First-principles data

Task: estimate the ωB97X-D3(BJ) result for the gas-phase abstraction RhH(PF3)4 + CH3 → Rh(PF3)4 + CH4.
Answer: Hirshfeld charge on the Rh in the first product -0.02 e, C-H distance (new bond in the second product) 1.10 Å, C-H Mayer bond order (new bond in the second product) 1.00 and Hirshfeld charge on the C in the second product -0.17 e